TaSi₃C₄ in No. 156; LDA; electronic DOS in a window of about ±0.4 eV centered on the Fermi energy 0.294 states/eV per atom
Ba₃Ge₂ in No. 96; PET-MAD-S 1.6 (machine-learned potential); enthalpy of formation -0.7 eV/atom
hexagonal GeSb₂Te₄ (101̄1), 7.5 Å film; PET-OMat-S (machine-learned potential); surface formation energy 0.2 J/m^2
Zn₅CdS₆ in No. 157; PBEsol; calculated electronic band gap 1.7 eV
Ni₄Fe₃Pt in No. 139; MACE-MPA-0 (machine-learned potential); mean atomic volume 12 Å³/atom
Sn₆Ge₃PbSi₂ in No. 5; PBE; minimum distance between any two atoms 2.639 Å
D022 NbPd₃ (100), 3.9 Å film; PBEsol; electronic DOS in a window of about ±0.2 eV centered on the Fermi energy 1.163 states/eV per atom
Sb4Se3Te3 in P2/m; PBE+D3(BJ); enthalpy of formation -0.2 eV/atom
Hf₃ZrN₄ (010) in No. 12, 4.8 Å film; r²SCAN; electronic DOS in a window of about ±0.2 eV centered on the Fermi energy 0.647 states/eV per atom
2H-WTe₂, isolated sheet, 4 layers; rev-vdW-DF2 (remark: doubtful); reciprocal of the direction-averaged inverse hole effective mass 0.416 m₀
ferruccite (NaBF₄), (001) surface plane, 3.4 Å film; r²SCAN; surface formation energy 0.2 J/m^2
ScAlO₃ (001) in No. 12, 19.2 Å film; PBE; mean nearest-neighbour distance 1.932 Å; film thickness t from the outermost nuclear positions 17.05 Å; minimum distance between any two atoms 1.806 Å
Y2GaInN4 in R-3m, (11-20) surface, 6.7 Å film; r²SCAN; ionization potential (IP) 3.6 eV
FeCo3 in P-6m2; PBEsol; electronic DOS in a window of about ±0.4 eV centered on the Fermi energy 1.232 states/eV per atom; spin polarisation of the electronic states near the Fermi level -23.87 %; highest spin moment of any atom 2.086 μ_B
TiO2 in C2221, neutral O vacancy (site 1 of 3), 36-atom cell, O-rich; LDA; defect formation energy 6.4 eV
HfSnSSe3 in P3m1, Cl substituting for S, 1 in 4; r²SCAN+D3(BJ); calculated max. energy gap near EF 0.481 eV; calculated occupied-unoccupied gap 0.000 eV